Relaxed structures from a DFT study of these cases, among others:
- the reaction ScBr2* + F* + HBr(g) → ScBr3* + HF(g) at a top Sc atom (originally bonded to 6 F) on ScF3(100) at its sixfold site
- the reaction ScBr3* → Sc vacancy + ScBr3(g) at a top Sc atom (originally bonded to 6 F) on ScF3(100) at its sixfold site
- the reaction Sc* + 3 F* → Sc vacancy + ScF3(g) at a top Sc atom (originally bonded to 6 F) on ScF3(100) at its sixfold site
- the reaction Sc* + 3 F* + 3 HBr(g) → Sc vacancy + ScBr3(g) + 3 HF(g) at a top Sc atom (originally bonded to 6 F) on ScF3(100) at its sixfold site
- the etch reaction ScF3(s) + 3 HBr(g) → ScBr3(g) + 3 HF(g) of bulk ScF3 (Pm-3m)
- the reaction ScBr2* + F* + SiBr4(g) → ScBr3* + SiFBr3(g) at a top Sc atom (originally bonded to 6 F) on ScF3(100) at its sixfold site
- the reaction Sc* + 3 F* + 3 SiBr4(g) → Sc vacancy + ScBr3(g) + 3 SiFBr3(g) at a top Sc atom (originally bonded to 6 F) on ScF3(100) at its sixfold site
- a top Sc atom (originally bonded to 6 F) carrying 2 Br (the surface has 2 F fewer) on ScF3(100) at its sixfold site

They can include metastable forms and reference structures, such as a clean host or a free molecule. Learned potentials proposed many of the starting structures, and made any amorphous part.

A slab (Br3F87Sc30), relaxed in r2SCAN+rVV10 with the first 35 atoms held:
120
Lattice="12.7155 0 0 0 12.7155 0 0 0 32.5" pbc="T T F"
F 8.837 1.39 6.002
F 1.21 3.934 6.002
F 6.298 6.477 6
F 11.379 9.02 6.001
F 3.749 11.561 6.002
Sc 8.912 1.263 7.825
Sc 1.282 3.806 7.824
Sc 6.368 6.349 7.822
Sc 11.455 8.892 7.823
Sc 3.825 11.435 7.824
F 10.866 0.598 7.906
F 0.639 1.844 7.917
F 3.237 3.141 7.907
F 5.725 4.387 7.915
F 8.323 5.684 7.906
F 10.812 6.931 7.918
F 0.694 8.227 7.903
F 3.183 9.474 7.919
F 5.78 10.771 7.904
F 8.268 12.017 7.918
F 4.487 0.663 8.087
F 6.963 1.904 8.101
F 9.573 3.205 8.089
F 12.049 4.447 8.099
F 1.943 5.748 8.091
F 4.419 6.989 8.096
F 7.029 8.292 8.088
F 9.506 9.533 8.1
F 12.117 10.835 8.087
F 1.877 12.076 8.102
Sc 0.005 0.001 8.293
Sc 5.091 2.544 8.293
Sc 10.177 5.087 8.293
Sc 2.548 7.63 8.292
Sc 7.634 10.173 8.293
F 8.979 1.09 9.993
F 1.346 3.648 9.971
F 6.478 6.25 9.976
F 11.52 8.845 9.975
F 3.881 11.346 9.987
F 12.645 0.163 10.223
F 4.948 2.668 10.201
F 10.052 5.246 10.194
F 2.489 7.782 10.197
F 7.572 10.315 10.21
F 9.473 3.214 11.762
F 6.95 1.828 11.89
Sc 1.289 3.801 11.916
F 1.886 5.726 11.929
Sc 6.384 6.358 11.927
Sc 11.456 8.892 11.947
Sc 3.809 11.437 11.946
Sc 8.903 1.292 11.961
F 12.075 4.406 11.964
F 4.452 6.94 11.957
F 10.888 6.955 12.02
F 6.959 8.287 12.01
F 12.026 10.848 12.011
F 1.878 12.037 11.961
F 4.389 0.655 12.092
F 5.805 4.436 12.124
F 9.515 9.477 12.056
Sc 5.107 2.542 12.249
F 3.195 3.223 12.234
Sc 10.184 5.067 12.219
Sc 2.559 7.61 12.243
F 0.67 8.3 12.175
F 3.244 9.509 12.197
F 5.73 10.876 12.18
F 10.839 0.715 12.269
F 0.694 1.893 12.285
F 8.303 5.787 12.313
Sc 7.634 10.186 12.266
F 8.346 12.071 12.253
Sc 0.003 12.706 12.277
F 8.641 1.574 13.998
F 1.199 4.035 13.981
F 6.221 6.442 14.004
F 11.463 9.016 13.981
F 3.662 11.494 14.025
F 10.141 4.251 14.05
F 5.253 2.57 14.199
F 2.635 7.395 14.186
F 7.507 10.056 14.214
F 0.296 12.462 14.28
F 10.623 6.583 14.604
F 10.733 0.579 15.123
Sc 11.212 8.174 15.756
F 4.712 0.477 15.931
Sc 8.959 1.249 15.935
Sc 1.289 3.795 15.873
Sc 10.168 5.049 15.891
Sc 6.293 6.326 15.917
F 0.446 7.71 15.859
F 9.393 8.984 15.875
Sc 3.93 11.357 15.933
F 0.422 1.986 16.037
F 3.1 3.002 15.982
F 8.229 5.679 16.022
F 3.1 9.534 15.965
F 8.35 12.048 16.011
Sc 12.354 0.126 16.169
F 12.106 4.47 16.179
Sc 5.126 2.452 16.313
F 9.505 3.203 16.337
F 5.733 4.448 16.261
F 4.434 6.919 16.281
Sc 2.461 7.576 16.3
Sc 7.722 10.075 16.326
F 5.71 10.66 16.325
F 7.104 1.861 16.354
F 2.008 5.535 16.401
F 6.889 8.143 16.37
F 10.68 6.656 17.04
Br 11.928 10.395 17.053
Br 2.066 12.429 17.424
Br 10.68 0.909 18.082
F 4.841 2.407 18.121
F 2.312 7.867 18.099
F 7.993 10.182 18.13

A slab (Br3F87Sc30), relaxed in r2SCAN+rVV10 with the first 35 atoms held:
120
Lattice="12.7155 0 0 0 12.7155 0 0 0 32.5" pbc="T T F"
F 8.837 1.39 6.002
F 1.21 3.934 6.002
F 6.298 6.477 6
F 11.379 9.02 6.001
F 3.749 11.561 6.002
Sc 8.912 1.263 7.825
Sc 1.282 3.806 7.824
Sc 6.368 6.349 7.822
Sc 11.455 8.892 7.823
Sc 3.825 11.435 7.824
F 10.866 0.598 7.906
F 0.639 1.844 7.917
F 3.237 3.141 7.907
F 5.725 4.387 7.915
F 8.323 5.684 7.906
F 10.812 6.931 7.918
F 0.694 8.227 7.903
F 3.183 9.474 7.919
F 5.78 10.771 7.904
F 8.268 12.017 7.918
F 4.487 0.663 8.087
F 6.963 1.904 8.101
F 9.573 3.205 8.089
F 12.049 4.447 8.099
F 1.943 5.748 8.091
F 4.419 6.989 8.096
F 7.029 8.292 8.088
F 9.506 9.533 8.1
F 12.117 10.835 8.087
F 1.877 12.076 8.102
Sc 0.005 0.001 8.293
Sc 5.091 2.544 8.293
Sc 10.177 5.087 8.293
Sc 2.548 7.63 8.292
Sc 7.634 10.173 8.293
F 8.955 1.189 9.991
F 1.248 3.782 9.99
F 6.392 6.222 9.987
F 11.549 8.879 10.003
F 3.868 11.461 9.971
F 12.709 0 10.222
F 5.121 2.644 10.211
F 10.095 5.108 10.203
F 2.441 7.668 10.206
F 7.574 10.309 10.201
F 3.249 3.346 11.869
Sc 6.374 6.354 11.939
F 10.941 6.936 11.948
F 3.286 9.51 11.867
Sc 3.819 11.438 11.922
Sc 8.905 1.275 11.964
F 6.944 1.801 12.013
F 0.778 1.86 12.04
Sc 1.298 3.813 11.97
F 6.895 8.3 11.969
Sc 11.454 8.888 11.98
F 9.509 9.462 12.029
F 4.37 0.667 12.121
F 10.856 0.725 12.077
F 9.432 3.227 12.09
F 12.058 4.337 12.146
F 1.791 5.788 12.089
F 4.414 6.862 12.056
F 5.747 10.909 12.147
Sc 5.078 2.557 12.247
F 8.3 5.836 12.162
Sc 2.562 7.647 12.236
F 12.013 10.841 12.205
F 1.881 11.987 12.179
F 8.354 12.052 12.191
Sc 0.001 0.024 12.275
F 5.853 4.417 12.306
Sc 10.192 5.095 12.254
F 0.691 8.377 12.268
Sc 7.633 10.174 12.25
F 9.04 1.3 14.009
F 1.377 3.645 14.046
F 6.355 6.556 14.025
F 11.246 8.598 13.994
F 3.799 11.306 14.022
F 4.306 2.646 14.109
F 2.941 8.232 14.124
F 10.18 5.23 14.206
F 7.561 10.047 14.199
F 12.713 0.351 14.274
F 6.656 2.216 14.657
F 2.298 5.923 14.772
F 12.015 10.794 15.126
Sc 8.251 1.575 15.795
F 0.662 8.194 15.845
F 7.675 12.348 15.797
Sc 5.095 2.598 15.932
Sc 1.53 4.379 15.885
Sc 6.428 6.467 15.934
Sc 11.457 8.976 15.921
Sc 3.785 11.383 15.929
F 9.207 3.328 15.983
F 12.294 4.798 15.952
Sc 2.56 7.56 15.973
F 4.367 0.634 16.144
F 5.849 4.522 16.081
F 9.595 9.707 16.095
F 1.871 11.914 16.12
Sc 12.618 12.38 16.169
Sc 10.244 5.144 16.311
F 8.277 5.899 16.292
F 4.507 6.998 16.332
F 6.974 8.331 16.319
Sc 7.643 10.336 16.3
F 5.582 10.737 16.285
F 3.382 3.6 16.383
F 10.793 7.149 16.381
F 3.143 9.51 16.454
Br 10.305 0.469 17.145
Br 0.839 2.028 17.121
F 6.676 2.027 17.076
F 1.918 6.004 17.137
Br 12.425 10.398 18.043
F 10.374 4.812 18.104
F 7.752 10.533 18.117

A slab (Br3F87Sc30), relaxed in r2SCAN+rVV10 with the first 35 atoms held:
120
Lattice="12.7155 0 0 0 12.7155 0 0 0 32.5" pbc="T T F"
F 8.837 1.39 6.002
F 1.21 3.934 6.002
F 6.298 6.477 6
F 11.379 9.02 6.001
F 3.749 11.561 6.002
Sc 8.912 1.263 7.825
Sc 1.282 3.806 7.824
Sc 6.368 6.349 7.822
Sc 11.455 8.892 7.823
Sc 3.825 11.435 7.824
F 10.866 0.598 7.906
F 0.639 1.844 7.917
F 3.237 3.141 7.907
F 5.725 4.387 7.915
F 8.323 5.684 7.906
F 10.812 6.931 7.918
F 0.694 8.227 7.903
F 3.183 9.474 7.919
F 5.78 10.771 7.904
F 8.268 12.017 7.918
F 4.487 0.663 8.087
F 6.963 1.904 8.101
F 9.573 3.205 8.089
F 12.049 4.447 8.099
F 1.943 5.748 8.091
F 4.419 6.989 8.096
F 7.029 8.292 8.088
F 9.506 9.533 8.1
F 12.117 10.835 8.087
F 1.877 12.076 8.102
Sc 0.005 0.001 8.293
Sc 5.091 2.544 8.293
Sc 10.177 5.087 8.293
Sc 2.548 7.63 8.292
Sc 7.634 10.173 8.293
F 8.972 1.173 9.978
F 1.211 3.71 9.991
F 6.414 6.204 9.978
F 11.513 8.797 9.987
F 3.825 11.33 9.971
F 0.024 0.116 10.224
F 5.135 2.693 10.2
F 10.142 5.199 10.213
F 2.478 7.818 10.2
F 7.585 10.287 10.2
F 3.226 3.293 11.836
Sc 8.901 1.262 11.948
F 1.789 5.781 11.918
Sc 6.358 6.338 11.929
Sc 11.456 8.903 11.946
Sc 3.817 11.427 11.921
F 4.388 0.654 11.973
F 6.949 1.804 11.971
Sc 1.293 3.814 11.967
F 4.413 6.878 11.961
F 6.907 8.279 11.972
F 9.504 9.439 12.039
F 12.01 10.847 11.974
F 10.86 0.731 12.106
F 9.439 3.217 12.06
F 12.049 4.337 12.149
F 5.744 10.878 12.107
Sc 5.072 2.536 12.23
F 8.285 5.808 12.165
F 10.919 6.974 12.179
Sc 2.545 7.611 12.25
F 0.67 8.37 12.239
F 3.275 9.505 12.217
Sc 7.626 10.157 12.248
F 1.88 11.993 12.156
F 8.349 12.035 12.165
F 0.75 1.867 12.276
F 5.823 4.406 12.314
Sc 10.18 5.086 12.271
Sc 12.708 12.714 12.283
F 8.992 1.257 13.983
F 1.515 4.079 14.01
F 6.282 6.54 14.006
F 11.37 9.083 14.022
F 3.901 11.557 13.989
F 4.255 2.567 14.065
F 10.14 5.168 14.223
F 2.694 7.438 14.195
F 7.535 10.045 14.199
F 12.531 12.395 14.291
F 6.585 2.108 14.604
F 0.573 1.975 15.145
Sc 8.169 1.498 15.762
F 0.494 8.016 15.807
Sc 5.047 2.547 15.901
F 9.004 3.304 15.907
Sc 6.302 6.431 15.92
Sc 11.367 8.78 15.931
Sc 3.788 11.428 15.888
F 7.704 12.266 15.856
Sc 1.241 3.75 15.954
F 5.672 4.49 16.038
F 3.004 9.614 15.998
F 12.045 4.35 16.077
F 9.551 9.606 16.075
F 2 12.311 16.112
Sc 0.132 0.352 16.192
F 4.489 0.604 16.188
F 3.196 3.201 16.348
Sc 10.074 4.993 16.336
F 1.859 5.611 16.342
F 8.144 5.829 16.273
F 10.689 6.996 16.325
Sc 2.445 7.589 16.301
F 6.927 8.277 16.295
Sc 7.588 10.25 16.316
F 5.544 10.689 16.32
F 4.444 6.988 16.355
Br 10.39 0.734 17.047
F 6.655 2.034 17.045
Br 12.469 10.619 17.427
Br 0.888 2.039 18.106
F 2.281 7.878 18.101
F 7.777 10.441 18.124
F 10.113 4.788 18.151

A slab (Br3F87Sc30), relaxed in r2SCAN+rVV10 with the first 35 atoms held:
120
Lattice="12.7155 0 0 0 12.7155 0 0 0 32.5" pbc="T T F"
F 8.837 1.39 6.002
F 1.21 3.934 6.002
F 6.298 6.477 6
F 11.379 9.02 6.001
F 3.749 11.561 6.002
Sc 8.912 1.263 7.825
Sc 1.282 3.806 7.824
Sc 6.368 6.349 7.822
Sc 11.455 8.892 7.823
Sc 3.825 11.435 7.824
F 10.866 0.598 7.906
F 0.639 1.844 7.917
F 3.237 3.141 7.907
F 5.725 4.387 7.915
F 8.323 5.684 7.906
F 10.812 6.931 7.918
F 0.694 8.227 7.903
F 3.183 9.474 7.919
F 5.78 10.771 7.904
F 8.268 12.017 7.918
F 4.487 0.663 8.087
F 6.963 1.904 8.101
F 9.573 3.205 8.089
F 12.049 4.447 8.099
F 1.943 5.748 8.091
F 4.419 6.989 8.096
F 7.029 8.292 8.088
F 9.506 9.533 8.1
F 12.117 10.835 8.087
F 1.877 12.076 8.102
Sc 0.005 0.001 8.293
Sc 5.091 2.544 8.293
Sc 10.177 5.087 8.293
Sc 2.548 7.63 8.292
Sc 7.634 10.173 8.293
F 8.911 1.112 9.972
F 1.303 3.679 10.012
F 6.44 6.277 9.987
F 11.489 8.814 9.984
F 3.812 11.379 10.007
F 0.003 0.14 10.217
F 5.006 2.672 10.193
F 10.109 5.221 10.205
F 2.506 7.801 10.198
F 7.656 10.268 10.207
F 9.451 3.222 11.784
Sc 8.917 1.291 11.92
F 1.857 5.744 11.873
Sc 6.355 6.373 11.939
F 12.034 10.839 11.931
F 6.967 1.852 12.038
Sc 1.267 3.816 11.99
F 4.433 6.942 12.013
Sc 11.442 8.904 11.961
F 5.762 10.871 11.977
Sc 3.82 11.424 11.992
F 4.401 0.676 12.077
F 10.828 0.736 12.107
F 5.791 4.434 12.108
F 12.04 4.394 12.145
F 10.872 6.957 12.068
F 6.932 8.293 12.107
F 9.501 9.479 12.091
Sc 5.087 2.548 12.179
F 3.207 3.22 12.198
Sc 10.152 5.085 12.242
F 8.277 5.817 12.229
F 0.645 8.304 12.186
F 3.221 9.509 12.226
F 1.893 12.043 12.177
F 8.336 12.094 12.239
F 0.681 1.894 12.262
Sc 2.527 7.61 12.253
Sc 7.628 10.199 12.267
Sc 12.706 12.705 12.285
F 8.914 1.496 14.032
F 1.397 4.123 14.013
F 6.244 6.314 14.044
F 11.431 9.061 14.006
F 4.114 11.436 14.004
F 9.85 4.371 14.102
F 5.273 2.642 14.189
F 2.575 7.353 14.19
F 7.49 10.197 14.224
F 12.34 12.494 14.222
F 10.504 6.698 14.682
F 0.927 1.842 15.168
F 1.902 12.048 15.216
Sc 11.158 8.307 15.815
Sc 9.039 1.312 15.942
F 12.045 4.47 15.876
Sc 10.146 5.129 15.936
F 0.382 7.795 15.921
F 3.067 9.47 15.943
Sc 1.233 3.697 15.951
Sc 6.265 6.346 15.959
F 9.327 9.103 15.98
Sc 3.691 11.369 15.957
Sc 0.308 0.178 16.127
F 4.566 0.613 16.069
Sc 5.135 2.481 16.098
F 8.369 12.163 16.122
F 10.933 0.83 16.17
F 3.246 3.092 16.232
F 8.178 5.698 16.187
F 4.391 6.834 16.276
Sc 2.392 7.527 16.305
F 6.804 8.197 16.297
Sc 7.578 10.172 16.335
F 5.606 10.786 16.323
F 7.075 1.913 16.374
F 5.743 4.402 16.434
F 1.916 5.504 16.404
F 9.518 3.22 16.498
F 10.697 6.709 17.086
Br 11.92 10.603 17.052
Br 0.352 2.309 18.035
F 2.352 7.779 18.115
F 7.809 10.257 18.148
Br 2.385 12.12 18.098
